Simulation summary

an interstitial O2 molecule in amorphous In-Ga-Zn oxide (In:Ga:Zn = 1:4:1)
functional: DD-PBE0
remark: a learned potential made the glass; not checked against measurements; it may sooner change its charge at most sites; a lower hop is often missed; one hop doesn't show how mobile it is
SD of the minimum one-step O$_{2}$ hopping barrier across sites bordering voids (charge state 0): 0.84 eV

molecular O$_{2}$ at an interstitial site in a-In$_{2}$O$_{3}$
functional: HSE06 (relaxed in HSE06)
remark: a learned potential made the glass; not checked against measurements; it may sooner change its charge at most sites; a lower hop is often missed; one hop doesn't show how mobile it is; the sites that gave a value needn't be typical
SD of the minimum one-step O$_{2}$ hopping barrier across sites bordering voids (charge state 0): 1.09 eV